Crystal; System; Functional; Remark; Result
oxygen interstitial defect in a-In-Zn-O, In/Zn = 5/1; peroxide dumbbell when relaxed at charge 0, O–In bonds of 2.13/2.21 Å at one end and 2.14/2.33/2.63 Å at the other; DD-PBE0; "a learned potential made the glass; not checked against measurements, and a related check on crystals missed; a single hole may be bound too weakly; one site in one model"; effective correlation energy U -1.00 eV
O2 interstitial in amorphous In-Ga oxide with a cation ratio of In:Ga = 1:2; at the edge of a void, settling at charge 0 as a triplet O2 molecule attached by a 2.61 Å O–In bond, the remaining O having zero metal coordination; HSE06 (relaxed in HSE06); "a learned potential made the glass; not checked against measurements, and a related check on crystals missed; one site in one model"; effective correlation energy U 0.17 eV
a-InGaZnO4:O_i; site with a peroxide configuration at q = 0, one O bonded to two Ga (1.95, 2.16 Å), the other to Zn (1.99 Å) and Ga (2.03 Å); HISS; "a learned potential made the glass; not checked against measurements, and a related check on crystals missed; a single hole may be bound too weakly; one site in one model; includes a lasting rearrangement of the glass"; effective correlation energy U -1.46 eV
interstitial H near the interface of nitrided SiO2 on 4H-SiC(11-20); 5.5 Å deep in the amorphous SiO2 measured from interface #1, number of bonds: 1 to O for charge +1 e, 1 to Si for charge -1 e; r2SCAN meta-GGA; "one site in one model; its depth differs with its charge; the same calculation in HSE06 missed its lab check"; effective correlation energy U (charge 0) -1.25 eV
an interstitial O2 molecule in amorphous In-Ga oxide (In:Ga = 3:1); at a site beside a void where it rests at charge 0 as a triplet O2 molecule, with O bonded to no metal, and O bonded to no metal; HSE06 hybrid DFT; "a learned potential made the glass; not checked against measurements, and a related check on crystals missed; one site in one model"; effective correlation energy U 0.52 eV
O vacancy near the interface of m-HfO2(001) on a-SiO2; 3.5 Å from interface 2 on the m-HfO2 side, 3-fold Hf-coordinated site; HSE06 hybrid DFT; "one site in one model; a nearby site is lower; a lower state of another sort isn't counted; this method missed its lab check"; effective correlation energy U (charge 0) 1.32 eV
O interstitial near the amorphous SiO2/amorphous InGaZnO4 interface; site 6.2 Å into a-InGaZnO4 as measured from interface 2, bonding partners 1 In + 1 O + 1 Zn and 2 Ga + 1 In + 1 Zn in charge states +2 and -2, respectively; HSE06 hybrid DFT; "one site in one model; the defect moves or rebonds away from this site; not converged with the cell's size; an unsure charge correction; this method missed its lab check"; effective correlation energy U (charge +1) -0.41 eV
a-InGaZnO (In:Ga:Zn = 4:1:1) with one O atom replaced by N; in place of an O atom that had three In nearest neighbors at 2.11, 2.11 and 2.11 Å; HSE06 (relaxed in HSE06); "a learned potential made the glass; not checked against measurements, and a related check on crystals missed; one site in one model; may include the glass's own relaxation"; effective correlation energy U 0.42 eV
N on O's site in amorphous Ga-Zn oxide (Ga:Zn = 2:1); at an O site originally bonded to Ga at 1.83 Å, Ga at 1.94 Å, Zn at 2.09 Å; HSE06 hybrid DFT; "a learned potential made the glass; not checked against measurements, and a related check on crystals missed; a single hole may be bound too weakly; one site in one model; includes a lasting rearrangement of the glass"; effective correlation energy U 0.34 eV
O2 interstitial in amorphous Ga-Zn oxide with a cation ratio of Ga:Zn = 1:2; adjacent to a void, where the charge 0 state is a triplet O2 molecule with no metal bound to either O; HSE06 (relaxed in HSE06); "a learned potential made the glass; not checked against measurements, and a related check on crystals missed; one site in one model"; effective correlation energy U -0.13 eV
a-InGaZnO (In:Ga:Zn = 10:1:1) with one O atom replaced by N; in place of an O atom that had three In nearest neighbors at 2.07, 2.10 and 2.16 Å; HSE06 (relaxed in HSE06); "a learned potential made the glass; not checked against measurements, and a related check on crystals missed; one site in one model"; effective correlation energy U 1.13 eV
O interstitial near the amorphous HfO2/amorphous In3GaZn2O8 interface; 1.8 Å into the amorphous In3GaZn2O8 from interface 1, bonded to 1 Hf + 1 O at charge +2, bonded to 1 Hf + 2 Zn at charge -2; TASK; "one site in one model; its depth differs with its charge; the same calculation in HSE06 missed its lab check"; "effective correlation energy U (charge +1) -0.27 eV; effective correlation energy U (charge 0) 0.88 eV; effective correlation energy U (charge -1) -0.24 eV"
an O vacancy near the interface of Al2O3 on GaN(0001); 1.1 Å into the amorphous Al2O3 from interface 2, the N face, (000-1), of GaN against Al2O3, at a site bonded to 3 Al; HSE06 hybrid DFT; "one site in one model; the defect moves or rebonds away from this site; not converged with the cell's size; this method missed its lab check"; effective correlation energy U (charge -1) 0.33 eV
interstitial H near the interface of SiO2 on Si(001) (model 2); 7.3 Å into the Si from interface 1, bonded to 2 Si at charge +1, bonded to 1 Si at charge -1; r2SCAN meta-GGA; "one site in one model; its depth differs with its charge; the same calculation in HSE06 missed its lab check"; effective correlation energy U (charge 0) -0.13 eV
H interstitial near the amorphous ZrO2/amorphous SiO2 interface; 1.3 Å deep in the amorphous SiO2 measured from interface #1, number of bonds: 1 to O for charge +1 e, 1 to Si for charge -1 e; TASK; "one site in one model; the H stays a proton, with its electrons on the stack's own atoms; its depth differs with its charge; the same calculation in HSE06 missed its lab check"; effective correlation energy U (charge 0) -3.70 eV
N on O's site in amorphous In-Ga-Zn oxide (In:Ga:Zn = 1:2:1); mean over sites; r2SCAN meta-GGA; "a learned potential made the glass; not checked against measurements, and a related check on crystals missed; a single hole may be bound too weakly"; effective correlation energy U 0.32 eV